First-principles data

According to HSE06 hybrid DFT, substitutional iridium on the indium site in bixbyite In₂O₃ (charge +1, spin 1/2, on the In site with 6 O at a mean 2.18 Å, about Ci symmetry, nucleus: In with 6 O at 2.13 to 2.26 Å, 3.35 Å from the atom with the most spin, mean of 2 alike) (remark: the isotropic part lacks core polarization) has a ¹¹⁵In hyperfine A-tensor eigenvalue with the smallest absolute value of -18.9 MHz, a ¹¹⁵In A-tensor principal component (middle in magnitude) of -19.6 MHz and a largest-magnitude principal value of the ¹¹⁵In hyperfine tensor of -20.1 MHz.

At the HSE06 hybrid DFT level, a complex of substitutional carbon on the phosphorus site and antisite phosphorus on the indium sublattice in InP (indium phosphide) (charge 0, spin 1/2, about Cs symmetry, nucleus: In with 4 P at 2.56 to 2.57 Å, 6.57 Å from the atom with the most spin) (remark: the isotropic part lacks core polarization) shows a ¹¹⁵In hyperfine A-tensor eigenvalue with the smallest absolute value of 81.4 MHz, a ¹¹⁵In A-tensor principal component (middle in magnitude) of 82.3 MHz and a largest-magnitude principal value of the ¹¹⁵In hyperfine tensor of 91.1 MHz.